Computed values

BLYP run on hexagonal Ti1 Zr8 (space group P6/mmm, No. 191) finished: electronic density of states near the Fermi level (within about 0.4 eV) = 1.189 states/eV per atom
HSE06+D3(BJ) run on PdHF6 (space group C2/m), neutral F vacancy (2-fold site), 32-atom cell finished: electronic density of states near the Fermi level (within about 0.4 eV) = 0.258 states/eV per atom
PBEsol run on monoclinic Al2 Ca3 Ga4 (space group C2/m, No. 12), neutral calcium vacancy (12-fold site), supercell of 27 atoms finished: electronic density of states near the Fermi level (within about 0.4 eV) = 0.380 states/eV per atom
v2-sregTM run on tetragonal Ge1 Hf2 (space group I4/mcm, No. 140), beryllium-on-germanium substitution, 1-in-8 replacement finished: electronic density of states near the Fermi level (within about 0.4 eV) = 0.597 states/eV per atom
HISS run on Mo2AsP (space group P-6m2), neutral P vacancy, 36-atom cell finished: electronic density of states near the Fermi level (within about 0.4 eV) = 0.419 states/eV per atom
HSE06 run on orthorhombic Al3 Zn3 Zr2 (space group Pmmm, No. 47), hafnium-on-zirconium substitution, 1-in-8 replacement finished: electronic density of states near the Fermi level (within about 0.4 eV) = 0.241 states/eV per atom
PBEsol run on monoclinic Co1 Ge4 Ni7 (space group Pm, No. 6), copper-on-nickel substitution (site 2 of 7), 1-in-14 replacement finished: electronic density of states near the Fermi level (within about 0.4 eV) = 0.504 states/eV per atom
optB86b-vdW run on trigonal discandium carbide (space group P-3m1, No. 164), germanium-on-carbon substitution, x_Ge = 25% finished: electronic density of states near the Fermi level (within about 0.4 eV) = 0.951 states/eV per atom
HSE06 run on cubic Mo1 Nb2 V1 (space group Fm-3m, No. 225), neutral antisite molybdenum on the vanadium sublattice, supercell of 32 atoms finished: electronic density of states near the Fermi level (within about 0.4 eV) = 0.960 states/eV per atom
r2SCAN+D3(BJ) run on A15 V3Pd (space group Pm-3n), Mo substituting for V, 8.33% Mo finished: electronic density of states near the Fermi level (within about 0.4 eV) = 1.226 states/eV per atom
HSE06 run on trigonal In1 Pt2 S3 (space group P-3m1, No. 164) finished: electronic density of states near the Fermi level (within about 0.4 eV) = 0.213 states/eV per atom
HSE06 run on hexagonal As1 Ca1 Cu1 (space group P-6m2, No. 187) finished: electronic density of states near the Fermi level (within about 0.4 eV) = 0.143 states/eV per atom
r2SCAN+SOC run on tetragonal Hf2 Pt9 Zn1 (space group P4/mmm, No. 123), gold-on-platinum substitution (site 2 of 4), 1-in-18 replacement finished: electronic density of states near the Fermi level (within about 0.4 eV) = 0.423 states/eV per atom
vdW-DF-cx run on monoclinic O8 Ti3 W1 (space group P2, No. 3) finished: electronic density of states near the Fermi level (within about 0.4 eV) = 0.592 states/eV per atom, spin polarisation near the Fermi level = 21.69 %, largest atomic spin magnetic moment = 0.599 μ_B
HSE06 run on hexagonal P4 Ru6 Zr1 (space group P-6m2, No. 187) finished: electronic density of states near the Fermi level (within about 0.4 eV) = 0.268 states/eV per atom
PBEsol run on keithconnite (Pd₂₀Te₇), bismuth-on-palladium substitution (site 3 of 4), 1-in-20 replacement finished: electronic density of states near the Fermi level (within about 0.4 eV) = 0.470 states/eV per atom
LDA run on LaNiSb2 (space group P4/nmm) finished: electronic density of states near the Fermi level (within about 0.4 eV) = 0.618 states/eV per atom
HSE06 run on V3Nb2Cr2 (space group C2/m) finished: electronic density of states near the Fermi level (within about 0.4 eV) = 0.774 states/eV per atom
PBEsol run on triclinic Ge1 La3 Pt3 (space group P-1, No. 2), neutral lanthanum vacancy (15-fold site), supercell of 28 atoms finished: electronic density of states near the Fermi level (within about 0.4 eV) = 0.746 states/eV per atom
PBEsol run on triclinic C2 Se1 Y2 (space group P-1, No. 2), boron-on-carbon substitution (site 2 of 2), 1-in-12 replacement finished: electronic density of states near the Fermi level (within about 0.4 eV) = 0.287 states/eV per atom
LDA run on GaB3N2P2 (space group Cm), Zn substituting for Ga (3-fold site), 1 in 4 finished: electronic density of states near the Fermi level (within about 0.4 eV) = 0.052 states/eV per atom
PBEsol run on tetragonal Cu4 Ti3 (space group I4/mmm, No. 139), lead-on-titanium substitution (10-fold site), 1-in-15 replacement finished: electronic density of states near the Fermi level (within about 0.4 eV) = 0.498 states/eV per atom, net magnetic moment of the simulation cell (spin only) = 0.000 μ_B, largest atomic spin magnetic moment = 0.000 μ_B
r2SCAN+SOC run on tetragonal Hg1 Pd5 Se1 (space group P4/mmm, No. 123), neutral palladium vacancy (12-fold site), supercell of 28 atoms finished: electronic density of states near the Fermi level (within about 0.4 eV) = 0.392 states/eV per atom
mTASK run on YSc3Ni4 (space group R-3m) finished: electronic density of states near the Fermi level (within about 0.4 eV) = 0.579 states/eV per atom
r2SCAN run on ZrTa2 (space group Fd-3m), neutral Ta-on-Zr antisite, 24-atom cell finished: electronic density of states near the Fermi level (within about 0.4 eV) = 1.748 states/eV per atom
PBEsol run on La2PdAgSb4 (space group P-4m2) finished: electronic density of states near the Fermi level (within about 0.4 eV) = 0.532 states/eV per atom
vdW-DF2 run on tetragonal Ge4 Ni3 Ti1 Y2 (space group P-4m2, No. 115), manganese-on-nickel substitution (8-fold site), 1-in-12 replacement finished: electronic density of states near the Fermi level (within about 0.4 eV) = 0.555 states/eV per atom
OFR2 run on WAs2 (space group C2/m), Br substituting for As (6-fold site), 8.33% Br finished: electronic density of states near the Fermi level (within about 0.4 eV) = 0.480 states/eV per atom
PBEsol run on orthorhombic Al4 Ni1 Pt3 Sr2 (space group C222, No. 21) finished: electronic density of states near the Fermi level (within about 0.4 eV) = 0.532 states/eV per atom
HISS run on monoclinic Ba4 Br1 I1 Se2 (space group P2/m, No. 10), sulfur-on-selenium substitution (site 2 of 2), 1-in-8 replacement finished: electronic density of states near the Fermi level (within about 0.4 eV) = 0.406 states/eV per atom
LDA run on tetragonal Ge1 Ni2 Pd2 Si1 (space group P4mm, No. 99) finished: electronic density of states near the Fermi level (within about 0.4 eV) = 0.207 states/eV per atom
PBEsol run on rhombohedral lanthanum titanium trioxide (space group R-3c, No. 167), neutral helium at an interstitial site, supercell of 30 atoms finished: electronic density of states near the Fermi level (within about 0.4 eV) = 0.449 states/eV per atom